Calculations on SrNiAl2 [Cmcm] with r2SCAN, quasi-harmonic to first order yield an average linear CTE at 300 K (r2SCAN) of 13.1 ppm/°C, a linear thermal expansivity α averaged from 300 K to 1000 K using the r2SCAN meta-GGA of 13.9 ppm/°C, a mode-averaged Grüneisen parameter at 300 K calculated with the r²SCAN functional of 1.20 and a constant-volume thermal pressure coefficient at 300 K from the r2SCAN functional of 2.21 MPa/K.
Calculations on Ag2MgGeTe4 [Pmn21] with DFT (r2SCAN) yield a compression modulus of 41 GPa.